According to PBEsol (partly with r2SCAN force constants) + T-matrix and Boltzmann transport, hydrogen incorporated on the oxygen sublattice in monoclinic zirconia (O_3c site, defect charge -1, scattering by carriers omitted, directional average) (remark: the same calculation in r2SCAN missed its lab check on dopants that give free carriers; the defect's scattering is probably a little low; the change in the bonds probably reaches beyond the atoms calculated; the host's anharmonic force constants fit less well than usual; rough, as an atom is too loosely held to be harmonic; sensitive to a small gap between the defect's levels) has a lattice thermal conductivity κ<sub>L</sub> (300 K, 1e17 defects/cm³) of 10.7 W m-1 K-1, a phonon thermal conductivity at room temperature and a defect density of 1 × 10¹⁸ cm⁻³ of 10.7 W m-1 K-1, a κ<sub>ph</sub> (T = 300 K, n<sub>def</sub> = 1 × 10¹⁹ cm⁻³) of 10.5 W m-1 K-1, a lattice heat conductivity for 1 × 10²⁰ defects per cubic centimetre at room temperature of 9.07 W m-1 K-1 and a lattice part of the thermal conductivity at room temperature with 1 × 10²¹ defects per cm³ of 5.36 W m-1 K-1.
At the HSE06 ΔSCF level, a C atom (bonded to 1 C at 1.64 Å and 3 Si at 1.90 to 1.94 Å; 1.7 Å from the defect's centre; 1.3 Å into the 4H-SiC from the interface at the Si face (0001) of 4H-SiC) at a regular C-C bond with added F (charge -1; 0.2 Å into the 4H-SiC from the interface at the Si face (0001) of 4H-SiC) in a stack of SiO<sub>2</sub>/4H-SiC (polar faces, model 4) (remark: atoms' shifts narrowly missed their lab check; one small model of the interface; the passivant doesn't stay bonded at the defect) shows an E<sub>B</sub>(C 1s, with defect) − E<sub>B</sub>(C 1s, same atom without defect) of -0.46 eV.
At the LAK on r2SCAN geometries level, a Ga atom (bonded to 4 O; 3.61 Å from the defect) at an O vacancy (charge +2; the missing O was bonded to 1 In and 2 Ga; nearest metals Ga at 2.1 Å, Ga at 2.4 Å, In at 2.5 Å, Ga at 3.6 Å and Ga at 3.6 Å) in indium gallium oxide (amorphous, 1 In per 5 Ga) (remark: such values missed their lab check; a learned potential made the glass; includes a lasting rearrangement of the glass) shows a NQCC C_Q for Ga-71 of -21.7 MHz.
At the optB86b-vdW level, a HfSSe (S-Hf-Se from the bottom) on HfSe<sub>2</sub> bilayer in AbC BcA stacking (stacking notation starts at the bottom, capitals mark anions, common in-plane lattice imposed on the layers) (remark: not checked against measurements; sensitive to the choice of valence shells) shows an interlayer sliding energy measured from the AbC AbC registry of 27.30 meV per unit cell and a distance from the top atomic plane of the lower layer to the bottom atomic plane of the upper layer of 3.147 angstrom.
According to RPBE on r2SCAN geometries, Sb on B's site in NbB2 [P6/mmm] (remark: not checked against measurements) has a Sb impurity formation energy, referenced to bulk Sb and bulk B of 9.37 eV.
According to r2SCAN meta-GGA, Ti on Hf's site next to interstitial H in HfO2 [Pca21] (charge +1, C1 symmetry, local vibrational mode: the 3rd highest of 3, a bend or wag of H across its bond to O) has a KE(defect H)/KE(mode) of 0.88, a normalized kinetic energy distribution (KED) weight in the mode for a neighboring O atom 0.98 Å away from the defect's H of 0.04 and a kinetic energy fraction of the mode localized on a Ti neighbor at 2.29 Å from the defect H of 0.02.
At the ωB97M-V/SMD//B3LYP-D4 with no outer waters level, the aqueous conversion of [Co(CH2N5)(OH)(H2O)4]⁺ (octahedral, singlet, ligand bound by 1 ring N) to [Co(CH2N5)(OH)(H2O)3]⁺ (trigonal bipyramidal, quintet, ligand bound by 1 ring N) (balanced by liquid water; ligand, in any protonation state: 5-aminotetrazolate) (remark: not checked against measurements; a structure keeps a stray imaginary mode) shows a standard free energy change ΔG° at 25 °C of -7.6 kJ/mol.
At the r2SCAN on r2SCAN+rVV10 geometries level, a surface Si atom (bonded to 3 Si, and to O of the adsorbate; level with the adsorbate-free surface's top heavy atom) beside reacted acetone (turned into C3H7O (with H from the slab, on Si)) on hydrogen-passivated Si(111) surface with one H per outermost Si atom (at a coverage of 0.87/nm²) (remark: other products may be lower) shows a Q<sub>Bader</sub> of Si (ground state) of 0.93 e and a final-state Bader charge of Si, including the core-hole charge of -0.29 e.
At the HSE06 hybrid DFT level, an O monovacancy near the interface of Al<sub>2</sub>O<sub>3</sub>-capped, As-terminated In<sub>0.5</sub>Ga<sub>0.5</sub>As(001) (depth 5.2 Å into a-Al<sub>2</sub>O<sub>3</sub> above interface 1, the upper In<sub>0.5</sub>Ga<sub>0.5</sub>As(001) face with As termination, bonded to 3 Al) (remark: one site in one model; shallow levels aren't counted; a lower structure may be missing) shows a charge state stable throughout the band gap of In<sub>0.5</sub>Ga<sub>0.5</sub>As of 2 e.
At the HSE06 on r2SCAN geometries level, an In atom (bonded to 6 O; 2.70 Å from the defect) at interstitial H (charge +1; as a hydroxyl; nearest metals Zn at 2.4 Å, Zn at 2.4 Å, In at 2.7 Å, In at 2.9 Å and Ga at 3.0 Å) in amorphous In-Ga-Zn oxide (In:Ga:Zn = 3:1:1) (remark: such values missed their lab check, which had only other elements; a learned potential made the glass) shows a quadrupole coupling constant C_Q of ¹¹⁵In of -179 MHz.
According to r2SCAN meta-GGA, a Zn atom (bonded to 4 O; to 5 O without the defect; 2.95 Å from the defect) at interstitial H (charge -1; as H on metal; nearest metals Ga at 1.7 Å, In at 1.9 Å, Zn at 2.8 Å, Zn at 2.9 Å and Zn at 3.2 Å) in In-Ga-Zn oxide (amorphous, 1:1:2 metal atomic ratio) (remark: not checked against measurements; a learned potential made the glass; usually not the lowest form at this charge; without the cell's charged background, about 0.2 eV higher per unit of positive charge; with the core hole its sign may differ) has an initial-state chemical shift of the Zn 1s binding energy from its mean in the defect-free film of 0.12 eV and an initial-state ΔBE(Zn 1s) vs. the same atom without the defect of 0.24 eV.
At the HSE06-D3(BJ)//r2SCAN+rVV10 level, the reaction AsH2C(CH3)3(g) + Cl* → AsHC(CH3)3* + HCl(g) (exchange with a surface group; the molecule's H atom bonds to the surface group's Cl atom, and the rest of the molecule stays on the surface) at a surface In atom on otherwise clean 2×4-reconstructed InP(001) with mixed (heteronuclear) dimers (hydrogen attached to an adjacent phosphorus atom, in-plane cell area 2.77 nm²) (remark: its k-points omit Γ, so the gap may be too wide) shows a vacuum-referenced LUMO level of the slab after the step and desorption of any gaseous product of -2.75 eV.
According to harmonic transition-state theory on RPBE//rev-vdW-DF2, SiH<sub>2</sub>Cl<sub>2</sub>(ads) → SiH<sub>2</sub>Cl(ads) + Cl(ads) on C54 TiSi<sub>2</sub>(111) (Si termination, CH<sub>3</sub>CH(CH<sub>3</sub>)O precoverage 4.4 nm⁻²) (lateral cell area: 1.36 nm²) (remark: the layer has a lower arrangement that the search missed; the surface itself rearranges; counts from the reactant's rearranged layer; the top may be too high, as its layer is in a higher form than the reactant's; the search may have missed a lower arrangement of the layer; getting through the layer probably has a higher barrier) has a log10 of the reactive sticking coefficient at 300 °C, neglecting site blocking by the layer of -26.9.
According to PBEsol (partly with r2SCAN force constants) + T-matrix, platinum on a lattice site in alpha-germanium (neutral charge state) (remark: not checked against measurements; rough, as its electronic state depends on the k-points; the host's gap nearly or wholly closes in this functional; rough, as an atom is too loosely held to be harmonic; the force constants are rough) has a lowest resonance frequency of phonon scattering from scattering phase shifts, sharp and broad resonances alike of 0.61 THz.
According to r2SCAN meta-GGA, a Zn atom (bonded to 4 O; 3.64 Å from the defect) at interstitial H (charge -1; as a hydroxyl; nearest metals Zn at 2.2 Å, Zn at 2.2 Å, Zn at 2.6 Å, In at 2.7 Å and In at 2.9 Å) in amorphous In-Zn oxide (In:Zn = 1:2) (remark: such values missed their lab check; a learned potential made the glass; it may ionize in a larger cell; metals trap two of the electrons, and in HSE06 such forms are almost never as stable as charge +1) has a ⁶⁷Zn NQCC (C_Q) of 15.8 MHz and a η<sub>Q</sub> of 0.69.
According to HSE06 hybrid DFT, Al on Si's site next to N on O's site in Si2N2O [Cmc21] (in its lowest form at each charge) (remark: the pair may not be bound; not checked against measurements) has a relaxation volume (charge state -2, electron reservoir at the VBM) of 11.4 Å^3, a relaxation volume ΔV<sub>rel</sub> of the -2 charge state, Fermi energy at the conduction band edge of -7.2 Å^3, a biaxial strain coefficient of the formation energy ((001) plane, tensile strain positive) in charge state -2, Fermi energy at the valence-band maximum of -209 meV/% and a strain derivative of the defect formation energy under uniaxial tension along [100], charge state -2, Fermi level at the VBM of -146 meV/%.